| compound | symmetry | method | density ρ [g/cc] | mean nearest-neighbour (NN) spacing [Å] | avg. distance from Nb to its 4 NNs [Å] | avg. distance from Ta to its 4 NNs [Å] |
|---|---|---|---|---|---|---|
| orthorhombic ordered Ta1.5Nb2.5N3 | Amm2 | PBEsol | 11.12 | 2.154 | 2.169 | 2.171 |